Q: What does DFT (r2SCAN) give for an I dopant on a Te site (3-fold site) in LaMnOTe2 (No. 12) (sublattice concentration 1/12) (remark: not the ground state)?
A: The a-axis length is 12.20 Å, the b-axis lattice constant is 4.127 Å, the c-axis lattice parameter is 9.418 Å, the mean distance between the dopant and its 3 nearest neighbours is 3.036 Å and the relative change in mean atomic volume is 1.546 %.

Q: What does hybrid DFT (HSE06) give for FrAt (No. 221)?
A: The a-axis length is 4.805 Å.

Q: What does DFT (r2SCAN) give for Sc8Bi3AsTe4 (No. 166)?
A: The a-axis length is 8.332 Å and the c-axis lattice parameter is 20.40 Å.

Q: What does DFT (r2SCAN) give for P substituting for S in Mg4STe3 (Pmm2) (1 in 4)?
A: The a-axis length is 4.463 Å, the b-axis lattice constant is 9.004 Å, the c-axis lattice parameter is 6.123 Å, the mean distance between the dopant and its 4 nearest neighbours is 2.587 Å and the relative change in mean atomic volume is 0.487 %.

Task: estimate the DFT (r2SCAN) result for an In dopant on a Ge site (next to 2 S and 4 Se) in a sheet of Sn2Ge2S3Se5 (sublattice concentration 1/4).
Answer: a-axis length 6.434 Å, b-axis lattice constant 7.287 Å, thickness excluding van der Waals radii 3.201 Å, mean distance between the dopant and its 6 nearest neighbours 2.705 Å and areal strain based on area per atom 0.939 %

Q: What does DFT (r2SCAN) give for MgAg2GeTe4 (No. 121)?
A: The a-axis length is 6.343 Å and the c-axis lattice parameter is 12.73 Å.

Q: What does DFT (r2SCAN) give for Be2ZnTe3 (No. 9)?
A: The a-axis length is 7.106 Å, the b-axis lattice constant is 12.33 Å and the c-axis lattice parameter is 7.098 Å.

Q: What does DFT (r2SCAN) give for As substituting for Ge in Mg3PdAl3Ge2 (P-62m) (8.33% As)?
A: The a-axis length is 6.741 Å, the c-axis lattice parameter is 4.006 Å, the mean distance between the dopant and its 9 nearest neighbours is 2.813 Å and the relative change in mean atomic volume is -0.017 %.